Relaxed structures from a DFT study of HI adsorbed on Pt(111)

They can include metastable forms and reference structures, such as a clean host or a free molecule. Learned potentials proposed many of the starting structures, and made any amorphous part.

A slab (HIPt76), relaxed in rev-vdW-DF2 with the first 38 atoms held:
78
Lattice="12.1874 0 0 -6.0937 10.5546 0 0 0 22.5" pbc="T T F"
Pt 0 0 6
Pt 4.811 0.555 6
Pt 9.622 1.111 6
Pt 2.245 1.667 6
Pt 7.056 2.222 6
Pt -0.321 2.777 6
Pt 4.49 3.333 6
Pt 9.301 3.889 6
Pt 1.924 4.444 6
Pt 6.735 5 6
Pt -0.641 5.555 6
Pt 4.169 6.111 6
Pt -3.207 6.666 6
Pt 1.604 7.222 6
Pt 6.414 7.777 6
Pt -0.962 8.333 6
Pt 3.849 8.888 6
Pt -3.528 9.444 6
Pt 1.283 9.999 6
Pt 3.207 0.37 8.283
Pt 8.018 0.926 8.283
Pt 0.641 1.481 8.283
Pt 5.452 2.037 8.283
Pt 10.263 2.592 8.283
Pt 2.886 3.148 8.283
Pt 7.697 3.703 8.283
Pt 0.321 4.259 8.283
Pt 5.132 4.814 8.283
Pt -2.245 5.37 8.283
Pt 2.566 5.925 8.283
Pt 7.377 6.481 8.283
Pt 0 7.036 8.283
Pt 4.811 7.592 8.283
Pt -2.566 8.147 8.283
Pt 2.245 8.703 8.283
Pt -5.132 9.258 8.283
Pt -0.321 9.814 8.283
Pt 4.49 10.369 8.283
Pt 1.614 0.177 10.532
Pt 6.411 0.74 10.534
Pt 11.228 1.293 10.533
Pt 3.848 1.85 10.534
Pt 8.665 2.409 10.535
Pt 1.281 2.958 10.536
Pt 6.099 3.52 10.535
Pt 3.532 4.632 10.534
Pt 5.783 6.296 10.534
Pt 5.462 9.064 10.53
Pt 2.893 10.179 10.535
Pt -1.271 4.092 10.575
Pt 8.351 5.19 10.555
Pt 0.955 5.745 10.559
Pt -1.61 6.848 10.588
Pt 3.192 7.402 10.564
Pt -4.153 7.954 10.558
Pt 0.637 8.509 10.558
Pt -1.908 9.608 10.575
Pt 0.011 0.006 12.835
Pt 4.806 0.614 12.844
Pt 9.633 1.112 12.834
Pt 2.252 1.673 12.839
Pt 7.055 2.23 12.835
Pt -0.311 2.73 12.842
Pt 4.5 3.343 12.836
Pt 9.27 3.851 12.842
Pt 1.959 4.413 12.812
Pt 6.736 4.987 12.833
Pt 4.234 6.098 12.838
Pt 1.752 7.244 12.85
Pt 6.417 7.796 12.838
Pt 3.902 8.923 12.837
Pt -3.565 9.484 12.846
Pt 1.304 10.046 12.81
Pt -0.679 5.441 12.868
Pt -3.253 6.662 12.934
Pt -1.027 8.442 12.868
H -3.363 6.65 14.491
I 0.057 7.039 14.897

A slab (HIPt76), relaxed in rev-vdW-DF2 with the first 38 atoms held:
78
Lattice="12.1874 0 0 -6.0937 10.5546 0 0 0 22.5" pbc="T T F"
Pt 0 0 6
Pt 4.811 0.555 6
Pt 9.622 1.111 6
Pt 2.245 1.667 6
Pt 7.056 2.222 6
Pt -0.321 2.777 6
Pt 4.49 3.333 6
Pt 9.301 3.889 6
Pt 1.924 4.444 6
Pt 6.735 5 6
Pt -0.641 5.555 6
Pt 4.169 6.111 6
Pt -3.207 6.666 6
Pt 1.604 7.222 6
Pt 6.414 7.777 6
Pt -0.962 8.333 6
Pt 3.849 8.888 6
Pt -3.528 9.444 6
Pt 1.283 9.999 6
Pt 3.207 0.37 8.283
Pt 8.018 0.926 8.283
Pt 0.641 1.481 8.283
Pt 5.452 2.037 8.283
Pt 10.263 2.592 8.283
Pt 2.886 3.148 8.283
Pt 7.697 3.703 8.283
Pt 0.321 4.259 8.283
Pt 5.132 4.814 8.283
Pt -2.245 5.37 8.283
Pt 2.566 5.925 8.283
Pt 7.377 6.481 8.283
Pt 0 7.036 8.283
Pt 4.811 7.592 8.283
Pt -2.566 8.147 8.283
Pt 2.245 8.703 8.283
Pt -5.132 9.258 8.283
Pt -0.321 9.814 8.283
Pt 4.49 10.369 8.283
Pt 1.606 0.183 10.541
Pt 6.42 0.736 10.542
Pt 3.853 1.851 10.537
Pt 8.663 2.403 10.542
Pt 6.1 3.514 10.542
Pt 3.532 4.623 10.539
Pt 8.343 5.183 10.537
Pt 0.965 5.738 10.542
Pt 5.776 6.292 10.54
Pt -1.604 6.849 10.537
Pt 3.209 7.401 10.544
Pt -4.169 7.96 10.542
Pt 0.644 8.514 10.543
Pt 5.452 9.07 10.538
Pt -1.923 9.627 10.541
Pt 2.892 10.178 10.538
Pt 11.233 1.304 10.562
Pt 1.275 2.96 10.564
Pt -1.273 4.063 10.563
Pt 4.826 0.557 12.837
Pt 9.609 1.099 12.831
Pt 2.278 1.657 12.826
Pt 7.059 2.226 12.84
Pt 4.501 3.337 12.838
Pt 9.282 3.902 12.827
Pt 1.951 4.466 12.833
Pt 6.736 5.007 12.837
Pt -0.636 5.589 12.826
Pt 4.182 6.116 12.838
Pt -3.201 6.672 12.837
Pt 1.614 7.231 12.84
Pt 6.422 7.774 12.837
Pt -0.955 8.344 12.838
Pt 3.855 8.889 12.84
Pt -3.517 9.443 12.837
Pt 1.287 10.002 12.837
Pt -6.08 10.529 12.828
Pt -0.317 2.777 12.917
I -0.264 2.84 15.585
H 10.725 1.736 15.826

A slab (HIPt76), relaxed in rev-vdW-DF2 with the first 38 atoms held:
78
Lattice="12.1874 0 0 -6.0937 10.5546 0 0 0 22.5" pbc="T T F"
Pt 0 0 6
Pt 4.811 0.555 6
Pt 9.622 1.111 6
Pt 2.245 1.667 6
Pt 7.056 2.222 6
Pt -0.321 2.777 6
Pt 4.49 3.333 6
Pt 9.301 3.889 6
Pt 1.924 4.444 6
Pt 6.735 5 6
Pt -0.641 5.555 6
Pt 4.169 6.111 6
Pt -3.207 6.666 6
Pt 1.604 7.222 6
Pt 6.414 7.777 6
Pt -0.962 8.333 6
Pt 3.849 8.888 6
Pt -3.528 9.444 6
Pt 1.283 9.999 6
Pt 3.207 0.37 8.283
Pt 8.018 0.926 8.283
Pt 0.641 1.481 8.283
Pt 5.452 2.037 8.283
Pt 10.263 2.592 8.283
Pt 2.886 3.148 8.283
Pt 7.697 3.703 8.283
Pt 0.321 4.259 8.283
Pt 5.132 4.814 8.283
Pt -2.245 5.37 8.283
Pt 2.566 5.925 8.283
Pt 7.377 6.481 8.283
Pt 0 7.036 8.283
Pt 4.811 7.592 8.283
Pt -2.566 8.147 8.283
Pt 2.245 8.703 8.283
Pt -5.132 9.258 8.283
Pt -0.321 9.814 8.283
Pt 4.49 10.369 8.283
Pt 1.609 0.187 10.535
Pt 11.229 1.299 10.534
Pt 1.293 2.963 10.534
Pt 0.972 5.731 10.53
Pt -1.598 6.846 10.535
Pt 3.217 7.399 10.532
Pt -4.172 7.961 10.534
Pt 0.644 8.514 10.533
Pt 5.452 9.072 10.534
Pt -1.919 9.63 10.535
Pt 2.884 10.179 10.536
Pt 6.427 0.758 10.575
Pt 3.861 1.857 10.555
Pt 8.653 2.412 10.56
Pt 6.087 3.515 10.588
Pt -1.298 4.068 10.564
Pt 3.544 4.621 10.557
Pt 8.335 5.175 10.558
Pt 5.789 6.275 10.575
Pt 0.01 0.009 12.836
Pt 4.78 0.518 12.842
Pt 9.656 1.079 12.812
Pt 2.247 1.654 12.833
Pt -0.256 2.765 12.838
Pt 1.928 4.462 12.838
Pt -0.589 5.589 12.838
Pt 4.133 6.15 12.846
Pt -3.186 6.714 12.81
Pt 1.614 7.226 12.835
Pt 6.409 7.835 12.844
Pt -0.952 8.334 12.834
Pt 3.855 8.893 12.839
Pt -3.529 9.453 12.835
Pt 1.292 9.95 12.842
Pt 7.02 2.106 12.868
Pt 4.445 3.329 12.933
Pt 9.449 3.91 12.851
Pt 6.672 5.11 12.868
H 4.334 3.317 14.49
I 7.751 3.705 14.898

A slab (HIPt76), relaxed in rev-vdW-DF2 with the first 38 atoms held:
78
Lattice="12.1874 0 0 -6.0937 10.5546 0 0 0 22.5" pbc="T T F"
Pt 0 0 6
Pt 4.811 0.555 6
Pt 9.622 1.111 6
Pt 2.245 1.667 6
Pt 7.056 2.222 6
Pt -0.321 2.777 6
Pt 4.49 3.333 6
Pt 9.301 3.889 6
Pt 1.924 4.444 6
Pt 6.735 5 6
Pt -0.641 5.555 6
Pt 4.169 6.111 6
Pt -3.207 6.666 6
Pt 1.604 7.222 6
Pt 6.414 7.777 6
Pt -0.962 8.333 6
Pt 3.849 8.888 6
Pt -3.528 9.444 6
Pt 1.283 9.999 6
Pt 3.207 0.37 8.283
Pt 8.018 0.926 8.283
Pt 0.641 1.481 8.283
Pt 5.452 2.037 8.283
Pt 10.263 2.592 8.283
Pt 2.886 3.148 8.283
Pt 7.697 3.703 8.283
Pt 0.321 4.259 8.283
Pt 5.132 4.814 8.283
Pt -2.245 5.37 8.283
Pt 2.566 5.925 8.283
Pt 7.377 6.481 8.283
Pt 0 7.036 8.283
Pt 4.811 7.592 8.283
Pt -2.566 8.147 8.283
Pt 2.245 8.703 8.283
Pt -5.132 9.258 8.283
Pt -0.321 9.814 8.283
Pt 4.49 10.369 8.283
Pt 1.609 0.188 10.536
Pt 11.222 1.292 10.531
Pt 1.289 2.96 10.532
Pt -1.287 4.07 10.531
Pt 3.532 4.622 10.534
Pt 8.34 5.178 10.537
Pt 0.962 5.736 10.534
Pt 5.774 6.289 10.534
Pt 3.213 7.408 10.535
Pt -4.164 7.957 10.534
Pt 5.457 9.074 10.532
Pt 6.425 0.751 10.586
Pt 3.867 1.831 10.575
Pt 8.653 2.4 10.557
Pt 6.098 3.506 10.555
Pt -1.592 6.867 10.567
Pt 0.643 8.528 10.559
Pt -1.908 9.632 10.558
Pt 2.869 10.181 10.573
Pt 0.013 0.009 12.836
Pt 9.683 1.137 12.844
Pt 2.211 1.698 12.844
Pt -0.306 2.778 12.835
Pt 4.478 3.397 12.845
Pt 9.325 3.895 12.833
Pt 1.93 4.45 12.839
Pt 6.727 5.026 12.834
Pt -0.627 5.504 12.838
Pt 4.179 6.124 12.838
Pt -3.243 6.637 12.838
Pt 1.638 7.192 12.813
Pt 6.419 7.781 12.833
Pt 3.909 8.879 12.841
Pt -3.56 9.444 12.811
Pt 4.744 0.662 12.868
Pt 7.084 2.282 12.928
Pt -1.009 8.206 12.853
Pt 1.414 10.016 12.866
H 7.135 2.4 14.484
I -0.339 9.768 14.897
